0.25 ML O(hcp)/Ru(0001)-(2×2), Br atom (bonded to Ti, and to 2 Ru of the surface; Br-Ti 2.61 Å, Br-surface Ru 2.60 to 2.75 Å) of intact adsorbed TiBr4, coverage 0.99 per nm² by r2SCAN+rVV10 (remark: partly dissociated, with a bond stretched by over 18%; at best metastable, as a reacted form is lower; a bond of the surface opens) => z − z(top heavy atom of the adsorbate-free surface) 1.1 angstrom